{"compound": "Sr-Hg-Tl compound SrHg2Tl", "space_group": "Fm-3m", "method": "PBEsol", "magnetic moment [Bohr magnetons per atom]": 0.0}
{"compound": "CsKTeO3", "space_group": "P-3m1", "method": "HSE06", "calculated minimum direct energy gap [eV]": 4.82}
{"compound": "V-Cu-Be compound VCuBe4", "space_group": "P-3m1", "method": "LDA", "lowest optical phonon frequency at Γ [cm⁻¹]": 159, "ω_max(Γ) without LO-TO splitting [cm⁻¹]": 830}
{"compound": "LiSrN (lithium strontium nitride)", "space_group": "P4_2/mmc", "method": "r2SCAN", "mean atomic volume [A^3/atom]": 18}
{"compound": "TiWS5 (titanium tungsten sulfide)", "space_group": "Pmn2_1", "system": "temperature: 300", "method": "Boltzmann equation in r²SCAN+rVV10", "average lattice thermal conductivity at 300 K from the Boltzmann transport equation with r2SCAN [W/m·K]": 10.14, "300 K lattice thermal conductivity (LTC) in the lowest-κ direction from r2SCAN Boltzmann transport calculations [W/m·K]": 0.35, "maximum-to-minimum directional phonon thermal conductivity ratio at 300 K from vdW-corrected r²SCAN": 44.3, "r2SCAN+vdW average phonon linewidth-to-frequency ratio at 300 K [%]": 4.1, "off-diagonal fraction κOD/κL at 300 K (BTE, r2SCAN) [%]": 2}
{"compound": "AuAsTe", "space_group": "Pca2_1", "method": "r²SCAN with spin-orbit coupling", "spin splitting at the top of the valence band with the r2SCAN meta-GGA [meV]": 41, "r2SCAN spin splitting at the conduction band minimum [meV]": 71, "valley splitting energy at the top of the valence band with the r2SCAN meta-GGA [meV]": 0.000}
{"compound": "Na2Ni3S4", "space_group": "Fmmm", "method": "HSE06", "calculated bandgap [eV]": 1.7}
{"compound": "BaTi2O5 (barium titanium oxide)", "space_group": "Cmm2", "method": "r2SCAN", "mass per unit volume [g cm⁻³]": 5.22, "cohesive energy (E_coh) [eV per atom]": 6.52, "measured": "BaTi2O5 (monoclinic, C2): density 5.2 g/cm³ (single crystal)"}
{"compound": "W-Re-Al compound W2Re2Al11", "space_group": "P-1", "method": "r2SCAN", "mass per unit volume [g cm⁻³]": 7.48, "formation energy ΔEcp relative to the most competing phases [meV atom⁻¹]": 16, "cohesive energy (E_coh) [eV per atom]": 4.98, "total DOS at the Fermi energy [per eV per atom]": 0.13}
{"compound": "Sr2(CO3)F2", "space_group": "Cm", "method": "r2SCAN", "high-frequency dielectric constant": 2.41, "lowest optical phonon frequency at Γ [cm⁻¹]": 83, "highest zone-centre vibrational frequency including the LO shift [cm⁻¹]": 1553, "mean wavenumber of the polar vibrational modes [cm⁻¹]": 156}
{"compound": "Zr-Ta-Tc-Os compound ZrTa2Tc2Os", "space_group": "Pmma", "method": "r2SCAN", "formation energy [eV per atom]": -0.6}
{"compound": "Tl2BaSe2 (thallium barium selenide)", "space_group": "R-3m", "method": "r²SCAN+rVV10", "magnetic moment [Bohr magnetons per atom]": 0.0}
{"compound": "ThCu2Ge2 (thorium copper germanide)", "space_group": "I4/mmm", "method": "r2SCAN", "calculated bandgap [eV]": 0.0}
{"compound": "Li2PdPtH2", "space_group": "Pmmm", "method": "r2SCAN", "formation energy [eV per atom]": -0.5}
{"compound": "RbAuCl3 (rubidium gold chloride)", "space_group": "C2/m", "method": "HSE06", "calculated bandgap [eV]": 0.9}
{"compound": "Sr3CaSb2O", "space_group": "Immm", "method": "HSE06", "calculated bandgap [eV]": 1.4}